First-principles data

- Rh5IrMo2 (Amm2), neutral missing rhodium atom (site 3 of 3), relative to the pure elements, supercell of 32 atoms: DFT (PBEsol) E_f 2.65 eV
- ZnMg2O3 (Ama2), (010) face, slab thickness = 11.9 Å: r2SCAN+D3(BJ)-ATM E_surf 1.01 J/m2
- ZnPd3Ca2 (R-3m), neutral missing calcium atom, relative to the pure elements, supercell of 24 atoms: optB88-vdW (remark: doubtful: it includes the strain energy of another functional's geometry) E_f 1.57 eV
- Zr2SnPtSe8 (P3m1), P substituting for Se (site 3 of 8), 1 in 32: PET-OMAD-S+D3(BJ) (machine-learned potential) substitutional energy 1.61 eV